Simulation summary

Co$_6$Ge$_4$Si$_2$Zr (space group P$\bar{6}$m2), +3% biaxial strain in the (0001) plane | GGA-PBEsol | DOS within ~0.4 eV of E$_F$: 0.720 states/eV per atom | E$_{strained}$ − E$_{unstrained}$: 23.54 meV atom⁻¹ | mean in-plane stress σ$_∥$ (positive = tensile): 9.625 GPa
barium iron cobalt oxide BaFeCoO$_6$ (space group P312), at 1.5 GPa | HSE | modulus of rigidity (Hill average): 44.73 GPa | polycrystalline Young's modulus (Hill): 118.4 GPa | second-order elastic constant C$_{11}$: 208.2 GPa | second-order elastic constant C$_{12}$: 90.35 GPa | second-order elastic constant C$_{13}$: 70.85 GPa | second-order elastic constant C$_{33}$: 146.8 GPa